## AcScUO6 [P-31c]
r2SCAN results
average Bader volume per Sc atom: 8.5 Å³
average Bader volume per Ac atom: 23.1 Å³
average Bader volume per U atom: 14.3 Å³
average Bader volume per O atom: 16.1 Å³

## As$_{2}$La$_{6}$SeTe$_{3}$ [C2/m, monoclinic]
r2SCAN+rVV10 results
volume per atom: 31 Å^3/atom

## Ga$_{4}$NiRhY$_{2}$ [Amm2, orthorhombic]
r2SCAN results
single-crystal elastic constant C11: 146 GPa
single-crystal elastic constant C12: 110 GPa
single-crystal elastic constant C13: 55.6 GPa
single-crystal elastic constant C22: 180 GPa
single-crystal elastic constant C23: 82.8 GPa
single-crystal elastic constant C33: 132 GPa

## LaNiCu2Zn [Imm2]
r2SCAN results
reflectivity for light of wavelength 450 nm: 58 %
reflectivity for light of wavelength 550 nm: 59 %
reflectivity for light of wavelength 633 nm: 60 %
reflectivity for light of wavelength 650 nm: 61 %